Computed values

crystal & space group & system & theory & remark & binding energy (BE) of one additional Ca atom [eV] \\
\hline
monoclinic ordered Sc$_{0.25}$Al$_{0.75}$N & Cm & Ca in an interstitial position & r2SCAN & with the framework broken & -5.60 \\